DFT-PBEsol gives neutral Nᵢ in Ca₃AsP₂ (P6̄2m) (36-atom cell) (remark: doubtful) a cell spin magnetic moment of 0.498 Bohr magnetons and a largest local spin magnetic moment μ_spin of 0.079 Bohr magnetons.

HISS gives Fe_Au in Au₂Nb (P6/mmm) (1 in 18) (remark: doubtful) a cell spin magnetic moment of 1.533 Bohr magnetons.

TASK predicts that substitutional vanadium on the Ag site in orthorhombic AgCNS (Pnnm) (1 in 8) has a cell spin magnetic moment of 4 Bohr magnetons and a largest local spin magnetic moment μ_spin of 2.904 Bohr magnetons.

DFT (r2SCAN) gives neutral V_Ga (site 1 of 2) in AlGa₂InAs₄ (Pmm2) (32-atom cell) (remark: doubtful) a cell spin magnetic moment of 0.000 Bohr magnetons and a largest local spin magnetic moment μ_spin of 0.000 Bohr magnetons.

DFT (r2SCAN) predicts that Cu substituting for Ni in Ni2SiO4 (Fd-3m) (1 in 8) has a cell spin magnetic moment of 15 Bohr magnetons and a largest local spin magnetic moment μ_spin of 1.685 Bohr magnetons.

rVV10 predicts that La_Hf (site 1 of 2) in SnHfS₄ (P3m1) (1 in 6) (remark: doubtful) has a cell spin magnetic moment of 0.375 Bohr magnetons and a largest local spin magnetic moment μ_spin of 0.089 Bohr magnetons.

MVS gives Pt_V in scheelite-type VYO₄ (1 in 4) a cell spin magnetic moment of 0.991 Bohr magnetons and a largest local spin magnetic moment μ_spin of 0.392 Bohr magnetons.

r2SCAN+D3(BJ) predicts that P_S in AcCsS₂ (R3̄m) (1 in 14) has a cell spin magnetic moment of 1 Bohr magnetons and a largest local spin magnetic moment μ_spin of 0.660 Bohr magnetons.

DD-RSH-CAM gives neutral V_Cr in TaCrCa₂O₆ (C2/m) (40-atom cell) (remark: not the ground state) a cell spin magnetic moment of 6 Bohr magnetons and a largest local spin magnetic moment μ_spin of 1.888 Bohr magnetons.

DFT (LDA) gives Cu_Zn in Zn₂HgMgSe₄ (I4̄2m) (1 in 8) (remark: doubtful) a cell spin magnetic moment of 0.276 Bohr magnetons and a largest local spin magnetic moment μ_spin of 0.085 Bohr magnetons.

DFT-PBEsol gives neutral V_Fe in melilite-type FeBa₂Ge₂O₇ (48-atom cell) a cell spin magnetic moment of 14 Bohr magnetons and a largest local spin magnetic moment μ_spin of 3.607 Bohr magnetons.

DFT (r2SCAN) predicts that As_O in SrBa₂SeO₆ (Fm3̄m) (1 in 24) has a cell spin magnetic moment of 1 Bohr magnetons and a largest local spin magnetic moment μ_spin of 0.318 Bohr magnetons.

r2SCAN+D3(BJ) gives Tl substituting for Hg in Cs2K2HgSb2 (R-3m) (1 in 4) a cell spin magnetic moment of 0.926 Bohr magnetons and a largest local spin magnetic moment μ_spin of 0.088 Bohr magnetons.

DFT (r2SCAN) gives neutral V_Zn (site 1 of 5) in Zn₅MgS₂Se₄ (Cm) (24-atom cell) (remark: doubtful: the moment doesn't fit the electron count, so bands are partly filled on this k-mesh) a cell spin magnetic moment of 1.444 Bohr magnetons and a largest local spin magnetic moment μ_spin of 0.267 Bohr magnetons.

rVV10 gives Pb_V (4-fold site) in β-V₂O₅ (1 in 8) a cell spin magnetic moment of 1 Bohr magnetons and a largest local spin magnetic moment μ_spin of 0.528 Bohr magnetons.

hybrid DFT (HSE06) predicts that In_Ti in baddeleyite-type TiO₂ (1 in 8) (remark: doubtful) has a cell spin magnetic moment of 0.251 Bohr magnetons and a largest local spin magnetic moment μ_spin of 0.094 Bohr magnetons.

DFT (r2SCAN) predicts that Co_V in VCa₃N₃ (Cmcm) (1 in 4) (remark: doubtful) has a cell spin magnetic moment of 4 Bohr magnetons and a largest local spin magnetic moment μ_spin of 2.424 Bohr magnetons.

DFT-PBEsol gives a neutral Al-on-Sb antisite (site 7 of 7) in Ga7AlAsSb7 (R3m) (48-atom cell) (remark: doubtful: the moment doesn't fit the electron count, so bands are partly filled on this k-mesh) a cell spin magnetic moment of 0.654 Bohr magnetons and a largest local spin magnetic moment μ_spin of 0.055 Bohr magnetons.

rVV10 predicts that Si_As (site 3 of 3) in ScAs₃S₆ (P2₁/m) (1 in 12) has a cell spin magnetic moment of 1 Bohr magnetons and a largest local spin magnetic moment μ_spin of 0.179 Bohr magnetons.

HISS predicts that Cd substituting for Ti in BaTiO3 (Amm2) (25% Cd) (remark: doubtful) has a cell spin magnetic moment of 2 Bohr magnetons.

TM predicts that neutral Co_Mg in CoMg (Fd3̄m) (24-atom cell) has a cell spin magnetic moment of 19.49 Bohr magnetons and a largest local spin magnetic moment μ_spin of 1.842 Bohr magnetons.

DFT (r2SCAN) predicts that neutral Hᵢ in Ba₃Se₂Po (P3̄m1) (24-atom cell) has a cell spin magnetic moment of 1 Bohr magnetons.

BEEF-vdW predicts that Ag_Mo in α-MoO₃ (Pnma) (25% Ag) has a cell spin magnetic moment of 3.082 Bohr magnetons and a largest local spin magnetic moment μ_spin of 0.888 Bohr magnetons.

HISS gives Er substituting for In in InSiTe3 (P-31m) (1 in 6) a cell spin magnetic moment of 3 Bohr magnetons and a largest local spin magnetic moment μ_spin of 2.998 Bohr magnetons.